formula & case & theory & remark & result \\
\hline
hexagonal gallium nitride & H$_{\mathrm{i}}$-Sc$_{\mathrm{Ga}}$, net charge -1 e & r2SCAN meta-GGA & such values missed their lab check, which had only other elements & initial-state Ga 2p core-level binding-energy shift relative to the perfect crystal, averaged over 2 atoms 2.3 Å from the defect center -0.68 eV; initial-state Ga 2p core-level binding-energy shift relative to the perfect crystal, averaged over 2 atoms 2.8 Å from the defect center -0.34 eV; initial-state Ga 2p core-level binding-energy shift relative to the perfect crystal, averaged over 2 atoms 3.4 Å from the defect center -0.41 eV; initial-state Ga 2p BE shift vs. pristine bulk (one atom, 3.5 Å from defect center) -0.32 eV \\
zinc blende gallium arsenide & Te$_{\mathrm{As}}$-N$_{\mathrm{As}}$, net charge +1 e & r2SCAN meta-GGA & such values missed their lab check, which had only other elements; one k-point can split like atoms by about 0.3 eV & initial-state Ga 2p BE shift vs. pristine bulk (one atom, 1.4 Å from defect center) 0.87 eV; initial-state Ga 2p core-level binding-energy shift relative to the perfect crystal, averaged over 2 atoms 2.9 Å from the defect center 0.71 eV; initial-state Ga 2p core-level binding-energy shift relative to the perfect crystal, averaged over 2 atoms 3.4 Å from the defect center 0.39 eV; initial-state Ga 2p BE shift vs. pristine bulk (one atom, 3.9 Å from defect center) 0.60 eV; initial-state Ga 2p BE shift vs. pristine bulk (one atom, 4.5 Å from defect center) 0.49 eV; initial-state Ga 2p BE shift vs. pristine bulk (one atom, 5.1 Å from defect center) 0.32 eV \\